r2SCAN gives Sc3Ni3Zn8 (No. 71) an Im ε_inter at ħω = 3 eV of 9.4 and an Im ε_inter at ħω = 5 eV of 7.7. r2SCAN predicts that TbPtSn (Pnma) has a N(E_F) of 0.44 per eV per atom.